First-principles data

Calculations on grain-boundary O in fcc Al, S11 (113)[1-10] symmetric tilt boundary (most favorable interstitial site, 1 solute per 0.93 nm² of boundary) with r2SCAN meta-GGA (remark: this method missed its lab check) yield a segregation energy from an interstitial site in bulk Al (negative if bound) of -0.11 eV.